Calculated properties

1. NaTlGa2Te4 in I422: r2SCAN+rVV10 distance to the next valence band 0.22 eV
2. C13H12ClN3O4 in C2/c: r2SCAN+rVV10 electron density of states mass 9.7 m_e, effective density of conduction states at 300 K 7.6e+20 per cm³, distance to the next conduction band 0.21 eV, hole mass 4.1 m_e, hole density of states mass 6.1 m_e, effective density of valence states at 300 K 3.8e+20 per cm³